Simulation summary

- AlMe adsorbed on α-cristobalite SiO2(101) with 4.9 single silanols per nm², associative (non-dissociative) adsorption at 0.61 nm⁻²: r2SCAN+rVV10 deformation energy of the surface 0.36 eV, deformation energy of the adsorbate 0.01 eV, interaction energy of the deformed adsorbate and surface -1.26 eV, nonlocal dispersion term of the adsorption energy -0.18 eV, zero-point energy change on adsorption 0.08 eV, highest harmonic wavenumber of the adsorbate 3060 cm-1
- pyridine adsorbed on Si(100)-(2×1), with one NH2 and one H on each dimer, and every NH2 on the same side of the row, associative (non-dissociative) adsorption at 0.85 nm⁻²: r2SCAN+rVV10 deformation energy of the surface 0.08 eV, deformation energy of the adsorbate 0.00 eV, interaction energy of the deformed adsorbate and surface -0.57 eV, nonlocal dispersion term of the adsorption energy -0.25 eV
- trisilylamine adsorbed on hydroxylated monoclinic HfO2(-111), with 2.3 terminal OH and 2.3 bridging OH per nm², associative (non-dissociative) adsorption at 0.76 nm⁻²: r2SCAN+rVV10 deformation energy of the surface 0.96 eV, deformation energy of the adsorbate 2.41 eV, interaction energy of the deformed adsorbate and surface -4.73 eV, nonlocal dispersion term of the adsorption energy -0.64 eV
- SiH2(NHtBu)2 adsorbed on fluorinated α-Al2O3(0001), with 15.3 bridging F per nm², coverage 0.73 per nm², intact: r2SCAN+rVV10 deformation energy of the surface 0.00 eV, deformation energy of the adsorbate 0.02 eV, interaction energy of the deformed adsorbate and surface -0.56 eV, nonlocal dispersion term of the adsorption energy -0.46 eV